Calculated properties

1. hexagonal Ba2Ag3In6 (P-62m, #189), (10-10) slab, 22.3 Å thick film: HISS (remark: doubtful: it includes the strain energy of another functional's geometry) surface energy γ 0.62 J m-2
2. delta-TiH2 (Fm-3m), (111) surface, 7.6 Å film: PBEsol surface energy γ 1.53 J m-2
3. tetragonal AgZnGa (I4mm, #107), (100) slab, 12.1 Å thick film: PET-OMAD-S (machine-learned potential) surface energy γ 0.84 J m-2
4. monoclinic LaY3S6 (P2_1/m, #11), (010) slab, 6.0 Å thick film: SG4 (remark: doubtful: it includes the strain energy of another functional's geometry) surface energy γ 0.88 J m-2
5. MoCo3Si5 (P3m1), (11-20) surface, 7.5 Å film: r²SCAN+rVV10 surface energy γ 2.43 J m-2
6. pyrite-type LiO2, (001) slab, 12.0 Å thick film: rev-vdW-DF2 (remark: doubtful: it includes the strain energy of another functional's geometry) surface energy γ -0.13 J m-2
7. Al2O3 (P21/c), (010) surface, 18.0 Å film: HSE06 surface energy γ 1.21 J m-2; vs expt.: Al2O3 (phase not stated): mean surface energy = 0.905 J/m² (face)
8. tetragonal Au8Sn (I4/mmm, #139), (001) slab, 4.1 Å thick film: r2SCAN surface energy γ 0.94 J m-2
9. YRuRhSn (F-43m), (110) surface, 4.6 Å film: PBEsol surface energy γ 1.34 J m-2
10. tetragonal Ba2AgO4 (I4/mmm, #139), (001) slab, 6.4 Å thick film: HSE06 (remark: doubtful: it includes the strain energy of another functional's geometry) surface energy γ 0.44 J m-2
11. orthorhombic Mg2PtPd3 (Cmmm, #65), (100) slab, 8.0 Å thick film: PET-OMat-S (machine-learned potential) surface energy γ 1.37 J m-2
12. tetragonal Fe5CoNi4 (P4/m, #83), (110) slab, 7.9 Å thick film: HSE06 (remark: doubtful: it includes the strain energy of another functional's geometry) surface energy γ 2.27 J m-2
13. rhombohedral MgPt2Zn2Ga2 (R-3m, #166), (11-20) slab, 6.5 Å thick film: HSE06 (remark: doubtful: it includes the strain energy of another functional's geometry) surface energy γ 1.14 J m-2
14. tetragonal Ti5In2Sb (I4/mmm, #139), (100) slab, 8.3 Å thick film: WC (remark: doubtful: it includes the strain energy of another functional's geometry) surface energy γ 1.57 J m-2
15. TiPt2Cu (P4/mmm), (110) surface, 4.6 Å film: r²SCAN+SOC surface energy γ 1.55 J m-2
16. orthorhombic LaSc2Ga4 (Immm, #71), (010) slab, 8.3 Å thick film: r2SCAN surface energy γ 1.45 J m-2
17. Zr3Nb2N5 (C2/m), (100) surface, 4.6 Å film: r2SCAN surface energy γ 2.57 J m-2
18. Ti6N2O (P-31m), (10-10) surface, 4.5 Å film: PBEsol surface energy γ 2.78 J m-2
19. orthorhombic Ti2C (Pnma, #62), (100) slab, 19.8 Å thick film: LDA (remark: doubtful: it includes the strain energy of another functional's geometry) surface energy γ 3.12 J m-2
20. tetragonal YCuOSe (P4/nmm, #129), (100) slab, 5.8 Å thick film: SevenNet-0 (machine-learned potential) surface energy γ 0.84 J m-2
21. K2NiF4-type K2CoF4 (I4/mmm), (001) surface, 13.0 Å film: PET-OMat-S (machine-learned potential) surface energy γ 0.19 J m-2
22. orthorhombic MgSc2In (Pmmm, #47), (110) slab, 10.3 Å thick film: HSE06 (remark: doubtful: it includes the strain energy of another functional's geometry) surface energy γ 1.18 J m-2
23. Ba2Al (C2/m), (010) surface, 4.5 Å film: PBEsol surface energy γ 0.48 J m-2
24. trigonal InGa2AlP4 (P3m1, #156), (11-20) slab, 5.9 Å thick film: r2SCAN surface energy γ 0.81 J m-2
25. hexagonal Ca3MnGa3Ge2 (P-62m, #189), (10-10) slab, 6.0 Å thick film: PBEsol surface energy γ 1.09 J m-2
26. YAlO3 (Pmc21), (010) surface, 11.3 Å film: r2SCAN surface energy γ 1.44 J m-2
27. monoclinic Sr4Mg3Zn2 (C2/m, #12), (110) slab, 12.8 Å thick film: PBEsol surface energy γ 0.68 J m-2
28. monoclinic LiPoO2Br (P2_1/m, #11), (001) slab, 21.5 Å thick film: HSE06 surface energy γ 0.78 J m-2
29. cubic Nb3Al2C (P4_132, #213), (001) slab, 7.1 Å thick film: r2SCAN surface energy γ 2.74 J m-2
30. tetragonal Ni3Sb (I4/mmm, #139), (100) slab, 3.7 Å thick film: r2SCAN surface energy γ 1.69 J m-2
31. LaZnPO (P4/nmm), (100) surface, 10.0 Å film: PBEsol surface energy γ 1.00 J m-2
32. Cd4HgO5 (I4/m), (001) surface, 7.1 Å film: HSE06 (remark: doubtful: it includes the strain energy of another functional's geometry) surface energy γ 0.59 J m-2